DFT results

When Ta at the Hf position in HfZrO4 (space group #7) (net spin moment: 2 μB for charge -1, 1 μB for charge -2) is calculated with r2SCAN meta-GGA (remark: one charge is never the lowest (negative U)), the total mass-weighted distortion ΔQ (-1/-2) is 8.52 amu^½ Å and the maximum ionic displacement between the -1 and -2 charge states is 0.55 Å.
We ran HSE06+D3(BJ) on S_O near the amorphous HfO2/MoS2 monolayer heterointerface (0.9 Å deep in the a-HfO2 layer measured from interface 2, bonded to 3 Hf) (remark: one site in one model; a metastable level; includes a wider rearrangement of the stack; not converged with the cell's size; this method missed its lab check; includes rebonding) and found that its mass-weighted distortion ΔQ (+4/+3) is 27.4 amu^½ Å.